{"compound": "Fe₅Pt₂PdNi₂ intermetallic", "space_group": "#123", "system": "(100) in-plane biaxial strain of +2.4%, no out-of-plane cell relaxation", "method": "DFT-PBEsol", "density of states within about 0.2 eV of the Fermi energy [states/eV per atom]": 0.743, "electron spin polarization in an energy window around E_F [%]": -52.21, "largest local spin magnetic moment μ_spin [μ_B]": 2.850, "average in-plane stress (tensile positive) [GPa]": 10.82}
{"compound": "9R-BaRuO3", "space_group": "R-3m", "system": "-1% biaxial strain in the (0001) plane", "method": "SevenNet-0 (machine-learned potential)", "ΔE vs. the undeformed cell [meV atom⁻¹]": 1.565, "average in-plane stress (tensile positive) [GPa]": -1.774}
{"compound": "Mg₄Mo₂N (magnesium molybdenum nitride)", "space_group": "#139", "method": "PET-OMat-S (machine-learned potential)", "ΔH_f [eV atom⁻¹]": 0.39}
{"compound": "Sr2Si3", "space_group": "Cmcm", "system": "+1.2% biaxial strain in the (001) plane", "method": "DFT-PBEsol", "density of states within about 0.2 eV of the Fermi energy [states/eV per atom]": 0.492, "ΔE vs. the undeformed cell [meV atom⁻¹]": 1.931, "average in-plane stress (tensile positive) [GPa]": 1.195}
{"compound": "Pb₃Fe₂O₄Cl₂", "space_group": "#139", "method": "r2SCAN+rVV10", "ΔH_f [eV atom⁻¹]": -1.27}
{"compound": "Ti₂IrRh₅ intermetallic", "space_group": "#139", "method": "DFT-PBEsol", "ΔH_f [eV atom⁻¹]": -0.66}
{"compound": "BaCdPt intermetallic", "space_group": "#129", "system": "+2.4% isotropic strain within the (001) plane", "method": "DFT-r2SCAN", "atomic volume [Å³ per atom]": 27.8}
{"compound": "Sr3Ti2O7", "space_group": "Imm2", "system": "on the lattice of Ca3Ti2O7", "method": "DFT-HSE06", "calculated E_gap [eV]": 3.45, "experimental value": "unstrained Sr3Ti2O7 (layered perovskite, I4/mmm): band gap 3.2 eV"}
{"compound": "Ba₂HfFeO₆ (barium hafnium iron oxide)", "space_group": "#225", "method": "DFT-r2SCAN", "remark": "doubtful", "ΔH_f [eV atom⁻¹]": -2.94}
{"compound": "Mg₂RhAl intermetallic", "space_group": "#194", "method": "OFR2", "ΔH_f [eV atom⁻¹]": -0.47}
{"compound": "Sr₂Pt₆Si (strontium platinum silicide)", "space_group": "#12", "method": "DFT-r2SCAN", "atomic volume [Å³ per atom]": 18.6}
{"compound": "ZrTaSi (zirconium tantalum silicide)", "space_group": "#189", "method": "SevenNet-l3i5 (machine-learned potential)", "lowest q = 0 optical phonon frequency ν_opt (minus sign if imaginary) [1/cm]": 85.34}
{"compound": "WIr₄Ag₃ intermetallic", "space_group": "#139", "method": "DFT-HSE06", "C33 [GPa]": 259.0, "C44 [GPa]": 100.7, "VRH Poisson's ratio": 0.338, "longitudinal wave velocity of the polycrystalline aggregate [km/s]": 4.340, "transverse wave speed c_T in a polycrystalline solid [km/s]": 2.148, "Debye temperature Θ_D from the average sound velocity [K]": 289.0}
{"compound": "CaCo2O3", "space_group": "Cmmm", "method": "MACE-MPA-0 (machine-learned potential)", "remark": "doubtful: the cell is unstable against strain in DFT", "G_H [GPa]": 34.90, "Young's modulus (Voigt–Reuss–Hill average) [GPa]": 90.21, "VRH Poisson's ratio": 0.292, "longitudinal wave velocity of the polycrystalline aggregate [km/s]": 5.125, "transverse wave speed c_T in a polycrystalline solid [km/s]": 2.775, "Debye temperature Θ_D from the average sound velocity [K]": 396.4}
{"compound": "Ta₃NbRu₂ intermetallic", "space_group": "#2", "method": "DFT-HSE06", "calculated E_gap [eV]": 0.00}
{"compound": "Li6UO6", "space_group": "R-3", "method": "DFT-PBEsol", "ΔH_f [eV atom⁻¹]": -2.43}